Simulation summary

ωB97X-D3(BJ) gives gaseous WBr⁻ (quintet, anion of: tungsten monobromide) (remark: a ground state's spin is unsure) a distance between the tungsten and bromine atoms of 2.515 Å.
ωB97X-D3(BJ) gives gaseous WBr4⁻ (quartet, anion of: tungsten tetrabromide) a center-to-ligand W-Br separation of 2.474 Å, a smallest angle subtended at tungsten by two bonded bromine atoms of 92 degrees and a largest bromine–tungsten–bromine bond angle of 119 degrees.
ωB97X-D3(BJ) predicts that an intermediate in the gas-phase ligand metathesis WBr5 + BH3 → WHBr4 + BH2Br (doublet, with both the old and the new bonds) has a W–Br distance (bond broken in the reaction) of 2.56 Å, a W-Br Mayer bond order (bond broken by the reaction) of 0.61, a B–H distance (bond broken in the reaction) of 1.30 Å, a B-H Mayer bond order (bond broken by the reaction) of 0.51, a W-H internuclear distance for the bond formed in going from reactants to products of 1.88 Å and a Mayer bond order (MBO) of the W–H bond created during the reaction of 0.39.